{"compound": "ordered Hf₀.₅Zr₀.₅O₂", "space_group": "Cmmm", "system": "Sc substitutional on Zr", "method": "r²SCAN", "QTAIM charge of the Sc atom with the defect in the +1 charge state [e]": 2.11, "QTAIM charge of the Sc atom with the defect in the -1 charge state [e]": 2.15}
{"compound": "monoclinic Al7 B1 N8", "space_group": "Cm", "system": "Sc substitutional on B, ordered alloy", "method": "r²SCAN", "remark": "this charge state isn't settled; may be far off, from a poor partition", "QTAIM charge of the Sc atom with the defect in the -2 charge state [e]": 1.88}
{"compound": "cubic ordered Ga₀.₈₇₅Al₀.₁₂₅As", "space_group": "F4̄3m", "system": "Sc substitutional on Ga, site 24g of an ordered alloy, 4 As neighbours, ⟨d⟩ = 2.46 Å", "method": "r²SCAN", "QTAIM charge of the Sc atom with the defect in the 0 charge state [e]": 1.67}
{"compound": "3R-MoS₂", "space_group": "R3m", "system": "Sc substitutional on Mo", "method": "r²SCAN+rVV10", "QTAIM charge of the Sc atom with the defect in the -1 charge state [e]": 1.67, "QTAIM charge of the Sc atom with the defect in the -2 charge state [e]": 1.65, "QTAIM charge of the Sc atom with the defect in the -3 charge state [e]": 1.63}